Computed values

| Crystal | Space group | Functional | Real relative permittivity (n² − k²) at 633 nm | Imaginary part of the dielectric function at 633 nm |
|---|---|---|---|---|
| La4Cu3O4Se4 | I-42m | r²SCAN | 6.3 | 1.8 |
| La3YAl2 | Pmc21 | r²SCAN | -5.5 | 24 |
| LaIr2In5 | Immm | r²SCAN | 0.53 | 18 |
| BaSrMg2Sn2 | P-3m1 | r²SCAN | 8.2 | 22 |
| ScFeP | P-62m | r²SCAN | 7.3 | 18 |
| CaHf4Ir5 | P4/mmm | r²SCAN | -2.2 | 11 |
| Ba4N12Te | R-3 | r²SCAN | 0.73 | 4.2 |
| Mg2Pt4Si3 | Cmce | r²SCAN | -6.3 | 15 |
| NbV5Mo2 | I4/mmm | r²SCAN | -1.1 | 27 |
| Ti4Sn2C | I4/mmm | r²SCAN | 7.9 | 17 |
| SrLaSn2 | P4/mmm | r²SCAN | -0.78 | 17 |
| Sc4MgZn3 | P4/mmm | r²SCAN | -3.5 | 17 |
| Sc2RhSi2 | C2/m | r²SCAN | 3.9 | 17 |
| Mo2Ru3Ga | P4/mmm | r²SCAN | 1.6 | 40 |
| TiAgAl2 | P4/mmm | r²SCAN | 5.9 | 16 |
| Sr2Pt2Sn | Immm | r²SCAN | -1.7 | 11 |
| Mg4PdCu2 | R-3m | r²SCAN | -16 | 11 |
| Pd4Ag3Zn | I4/mmm | r²SCAN | -7.2 | 19 |
| PdAgAu | C2/m | r²SCAN | -7.4 | 18 |
| Sr2RhAu3Ge4 | P-4m2 | r²SCAN | -7.6 | 11 |
| BaMgTl | P4/nmm | r²SCAN | 1.4 | 14 |
| Ca5Ge2P | Pbam | r²SCAN | 12 | 13 |
| TaMoSi | P-62m | r²SCAN | 18 | 31 |
| NbNi15Sn4 | P4/mmm | r²SCAN | -10 | 23 |
| NiAl12 | Im-3 | r²SCAN | -42 | 33 |
| LuRh3C | Pm-3m | r²SCAN | 16 | 21 |
| La3Pd8Cu | R3m | r²SCAN | 1.8 | 20 |
| La2Ir4GaSb3 | P-4m2 | r²SCAN | 2.7 | 13 |
| ScZrP | P-62m | r²SCAN | 0.43 | 33 |
| Ti3SnCN | P-3m1 | r²SCAN | -1.7 | 19 |
| Mg5Ag | Cm | r²SCAN | -34 | 15 |
| LaSn3 | P63/mmc | r²SCAN | -12 | 24 |